DFT results

A surface Ir atom (bonded to 9 Ir, and to C of the adsorbate; 0.1 Å above the adsorbate-free surface's top heavy atom; one of 3 alike) beside intact adsorbed Pt(MeCp)Me3 on clean Ir(111) surface (adsorption density 0.98 nm⁻²) was studied in RPBE ΔSCF on r²SCAN+rVV10 geometries (remark: its lab check passed, but had no case like this), where its binding energy of the Ir 4f7/2 photoemission line (zero at the Fermi level, calibrated using one measured line) equals 60.50 eV and its Ir 4f7/2 core-level shift with respect to the substrate line equals -0.31 eV.